Simulation summary

We ran r2SCAN on Cr2As in P4/nmm (-2% (001) biaxial strain) (remark: doubtful) and found that its net magnetization is 0.00 Bohr magnetons per atom.